Computed values

ionizing electron–Ru(CO)2(N2) collision in the gas phase that yields the Ru(CO)2 cation, a neutral N2 fragment and 2 free electrons; B2GP-PLYP-D3(BJ)//ωB97X-D3(BJ) (remark: not checked against measurements); 0 K thermochemical limit for the reaction 8.75 eV
gas-phase dissociative electron attachment e⁻ + PO(OMe)2 → PO(OMe) + OCH3⁻; ωB97M-V//ωB97X-D3(BJ) (remark: not checked against measurements); 0 K thermochemical limit for the reaction 0.25 eV
gas-phase dissociative ionization e⁻ + BH(NEtMe) → B(NEtMe)⁺ + H + 2 e⁻; ωB97M-V//ωB97X-D3(BJ) (remark: not checked against measurements); 0 K thermochemical limit for the reaction 10.96 eV
gas-phase dissociative electron attachment e⁻ + SiMe2(tBu) → SiMe(tBu)⁻ + CH3; ωB97M-V//ωB97X-D3(BJ) (remark: not checked against measurements); 0 K thermochemical limit for the reaction 2.11 eV
gas-phase dissociative ionization e⁻ + SnMe2(tBu) → SnMe2⁺ + tBu + 2 e⁻; ωB97M-V//ωB97X-D3(BJ) (remark: not checked against measurements); 0 K thermochemical limit for the reaction 8.93 eV
dissociative attachment process e + SiF3 → F⁻ + SiF2 in the gas phase; PBE0-D3(BJ)//ωB97X-D3(BJ) (remark: not checked against measurements); 0 K thermochemical limit for the reaction 1.29 eV
gas-phase reaction e + GeCl3(NCO) → NCO⁺ + GeCl3 + 2e; PBE0-D3(BJ)//ωB97X-D3(BJ) (remark: not checked against measurements); 0 K thermochemical limit for the reaction 15.52 eV
gas-phase dissociative electron attachment e⁻ + SiH2(OSiMe3) → SiH2 + OSiMe3⁻; B2GP-PLYP-D3(BJ)//ωB97X-D3(BJ) (remark: not checked against measurements); 0 K thermochemical limit for the reaction 1.68 eV
the gas-phase dissociative electron attachment e⁻ + NbCl → Nb⁻ + Cl; CCSD(T)//ωB97X-D3(BJ) (remark: not checked against measurements; an atom's spin-orbit lowering may be too small); 0 K thermochemical limit for the reaction 3.66 eV
dissociative attachment process e + LaCl2I → Cl⁻ + LaClI in the gas phase; B2GP-PLYP-D3(BJ)//ωB97X-D3(BJ) (remark: not checked against measurements); 0 K thermochemical limit for the reaction 1.66 eV
gas-phase electron-impact dissociative ionization e + OsF3 → OsF2⁺ + F + 2e; r²SCAN-D4//ωB97X-D3(BJ) (remark: not checked against measurements); 0 K thermochemical limit for the reaction 13.90 eV
the gas-phase dissociative ionization e⁻ + InMe2(OH2) → InMe2 + H2O⁺ + 2 e⁻; r²SCAN-D4//ωB97X-D3(BJ) (remark: not checked against measurements); 0 K thermochemical limit for the reaction 12.68 eV
gas-phase dissociative ionization e⁻ + TaF5(NMe3) → TaF4(NMe3)⁺ + F + 2 e⁻; r²SCAN-D4//ωB97X-D3(BJ) (remark: not checked against measurements); 0 K thermochemical limit for the reaction 12.35 eV
gas-phase dissociative ionization e⁻ + AlBr3(OMe2) → AlBr2(OMe2)⁺ + Br + 2 e⁻; PBE0-D3(BJ)//ωB97X-D3(BJ) (remark: not checked against measurements); 0 K thermochemical limit for the reaction 10.37 eV
gas-phase ion-pair formation e⁻ + Ru(CO)4(OH2) → Ru(CO)3(OH2)⁻ (as loosely held pieces) + CO⁺ + e⁻; PBE0-D3(BJ)//ωB97X-D3(BJ) (remark: not checked against measurements); 0 K thermochemical limit for the reaction 13.87 eV
the gas-phase dissociative ionization e⁻ + BH3(py) → BH3 + pyridine⁺ + 2 e⁻, py: pyridine; B2GP-PLYP-D3(BJ)//ωB97X-D3(BJ) (remark: not checked against measurements); 0 K thermochemical limit for the reaction 10.44 eV
electron-impact ion-pair formation from gas-phase BH2(CF3) yielding BH2⁺ and CF3⁻; CCSD(T)//ωB97X-D3(BJ) (remark: not checked against measurements); 0 K thermochemical limit for the reaction 10.86 eV
gas-phase dissociative ionization e⁻ + TiCp(OH) → Ti(OH)⁺ + Cp + 2 e⁻; CCSD(T)//ωB97X-D3(BJ) (remark: not checked against measurements); 0 K thermochemical limit for the reaction 11.33 eV
gas-phase ion-pair formation e⁻ + SiHMe → SiH⁺ + CH3⁻ + e⁻; B2GP-PLYP-D3(BJ)//ωB97X-D3(BJ) (remark: not checked against measurements); 0 K thermochemical limit for the reaction 10.95 eV
Br⁻ + ScCl2⁺ ion-pair channel of gas-phase ScCl2Br under electron impact; PBE0-D3(BJ)//ωB97X-D3(BJ) (remark: not checked against measurements); 0 K thermochemical limit for the reaction 8.30 eV
dissociative attachment process e + IrO2I2 → O⁻ + IrOI2 in the gas phase; B2GP-PLYP-D3(BJ)//ωB97X-D3(BJ) (remark: not checked against measurements; spin-contaminated); 0 K thermochemical limit for the reaction 2.02 eV
electron-impact ion-pair formation from gas-phase Pt(CO)2(PF3) yielding Pt(CO)2⁺ and PF3⁻; PBE0-D3(BJ)//ωB97X-D3(BJ) (remark: not checked against measurements); 0 K thermochemical limit for the reaction 10.34 eV
gas-phase ion-pair formation e⁻ + HfEt(NMe2)3 → HfEt(NMe2)2⁺ (rearranged) + NMe2⁻ + e⁻; r²SCAN-D4//ωB97X-D3(BJ) (remark: not checked against measurements); 0 K thermochemical limit for the reaction 8.88 eV
the gas-phase ion-pair formation e⁻ + BBr3(SMe2) → BBr2(SMe2)⁺ + Br⁻ + e⁻; r²SCAN-D4//ωB97X-D3(BJ) (remark: not checked against measurements); 0 K thermochemical limit for the reaction 6.22 eV